Crystal  Symmetry  Theory  Magnetization M [μ_B/atom]
B1 La3 N4  Cmc21  r²SCANh  0.00